[harmonic transition-state theory on rev-vdW-DF2] H scission step AlH2(N(CH3)3)* → AlH(N(CH3)3)* + H* on the (111) facet of Cu (remark: this method missed its lab check on barriers): log10 of the forward rate constant in s⁻¹ at 200 °C = 12.5, log10 of the forward rate constant in s⁻¹ at 300 °C = 12.6, log10 of the forward rate constant in s⁻¹ at 400 °C = 12.8, log10 of the site-normalized backward rate constant in s⁻¹ at unit coverages, 300 °C = 12.3
[harmonic transition-state theory on r2SCAN+rVV10//rev-vdW-DF2] IrCl3* + B* → IrCl2* + BCl* on Ir(111) (remark: the same calculation in rev-vdW-DF2 missed its lab check on barriers): log10 of the forward rate constant in site⁻¹ s⁻¹ at 200 °C and unit coverages = 5.1, log10 of the forward rate constant in site⁻¹ s⁻¹ at 300 °C and unit coverages = 6.5, log10 of the forward rate constant in site⁻¹ s⁻¹ at 400 °C and unit coverages = 7.4
[harmonic transition-state theory on optB88-vdW//rev-vdW-DF2] reaction Rh(C2H4)(Cp)* → Rh(C2H4)* + (Cp)* on Rh(211) (remark: the same calculation in rev-vdW-DF2 missed its lab check on barriers; no saddle, as the path falls straight to the products): log10 of the forward rate constant in s⁻¹ at 200 °C = 12.5, log10 of the forward rate constant in s⁻¹ at 300 °C = 12.6, log10 of the forward rate constant in s⁻¹ at 400 °C = 12.6, log10 of the site-normalized backward rate constant in s⁻¹ at unit coverages, 300 °C = 6.3
[harmonic transition-state theory on optB88-vdW//rev-vdW-DF2] *MoO2(NH2)Cl2 → *MoO2(HCl)(NH)Cl on β-Mo2N(001) (Mo/N termination) (remark: the same calculation in rev-vdW-DF2 missed its lab check on barriers): log10 of the forward rate constant in s⁻¹ at 200 °C = -1.0, log10 of the forward rate constant in s⁻¹ at 300 °C = 1.5, log10 of the forward rate constant in s⁻¹ at 400 °C = 3.2, log10(k_rev/s⁻¹) at 300 °C = 11.3
[harmonic transition-state theory on r2SCAN+rVV10//rev-vdW-DF2] CCHCH(O)CHCHC* + O* → CCHCHC(O)CHC* + OH* on Ru(10-15) (remark: the same calculation in rev-vdW-DF2 missed its lab check on barriers; a much lower path may exist): log10 of the forward rate constant in site⁻¹ s⁻¹ at 200 °C and unit coverages = -9.7, log10 of the forward rate constant in site⁻¹ s⁻¹ at 300 °C and unit coverages = -5.6, log10 of the forward rate constant in site⁻¹ s⁻¹ at 400 °C and unit coverages = -2.7, log10 of the site-normalized backward rate constant in s⁻¹ at unit coverages, 300 °C = -9.7
[harmonic transition-state theory on optB88-vdW//rev-vdW-DF2] the reaction Ru(Me-amd)* + H* → Ru* + HMe-amd* on Al-terminated RuAl(100), HMe-amd: N,N'-dimethylacetamidine, Me-amd: N,N'-dimethylacetamidinate (remark: the same calculation in rev-vdW-DF2 missed its lab check on barriers; the saddle is only one stage's, and another may be higher; a lower path, on which other bonds change too, may exist; DFT didn't follow the whole path): log10 of the forward rate constant in site⁻¹ s⁻¹ at 200 °C and unit coverages = -1.6, log10 of the forward rate constant in site⁻¹ s⁻¹ at 300 °C and unit coverages = 0.9, log10 of the forward rate constant in site⁻¹ s⁻¹ at 400 °C and unit coverages = 2.6, log10 of the site-normalized backward rate constant in s⁻¹ at unit coverages, 300 °C = 2.0
[harmonic transition-state theory on optB88-vdW//rev-vdW-DF2] decomposition of chemisorbed or physisorbed Al(CH3)2F to surface-bound Al(CH3)2 and F on Al/Ni-terminated NiAl(110) (remark: the same calculation in rev-vdW-DF2 missed its lab check on barriers): log10 of the forward rate constant in s⁻¹ at 200 °C = 7.6, log10 of the forward rate constant in s⁻¹ at 300 °C = 8.6, log10 of the forward rate constant in s⁻¹ at 400 °C = 9.4, log10 of the site-normalized backward rate constant in s⁻¹ at unit coverages, 300 °C = 12.6, log10 of the reaction probability per gas-surface collision at 300 °C = 0.0
[harmonic transition-state theory on rev-vdW-DF2] decomposition of surface-bound CCCC to 2 surface-bound C2 fragments on the Mo(110) facet (remark: this method missed its lab check on barriers): log10 of the forward rate constant in s⁻¹ at 200 °C = 7.3, log10 of the forward rate constant in s⁻¹ at 300 °C = 8.3, log10 of the forward rate constant in s⁻¹ at 400 °C = 9.0, log10 of the site-normalized backward rate constant in s⁻¹ at unit coverages, 300 °C = 0.1